Task: estimate the DFT-r2SCAN result for UPdSn [F-43m].
Answer: density 10.29 g/cm³, energy above competing phases 34 meV/atom, cohesive energy 4.79 eV/atom and states at Fermi level 1.39 per eV per atom

Task: estimate the derived from HSE06, and from the study of self-trapping (r2SCAN, with the carrier's self-interaction removed) result for Na4Li2(O2)(SO4)2 [I4/mmm].
Answer: computed band gap less the depth of the self-trapped hole's level 1.90 eV

Q: What does r2SCAN+rVV10 give for KSr$_2$YPtZn$_3$ [Cm]?
A: The bulk modulus is 21 GPa.

Q: What does r2SCAN+D4 give for Rh2Bi3I2 [R-3m]?
A: The magnetic moment is 0.00 μB per atom.

Task: estimate the r2SCAN+rVV10 result for Ba$_2$HfS$_4$ [I4/mmm].
Answer: bulk modulus 64 GPa

Task: estimate the r2SCAN+rVV10 result for YSc$_2$In$_3$Se$_6$ [P6$_3$/mcm].
Answer: bulk modulus 46 GPa

Task: estimate the r2SCAN+rVV10 result for PbSbTeSeI [Pnma].
Answer: density 6.50 g/cm³, energy above competing phases 32 meV/atom and cohesive energy 2.93 eV/atom

Q: What does DFT-r2SCAN give for Hf$_2$MoC$_3$ [C2/m]?
A: The computed band gap is 0.00 eV.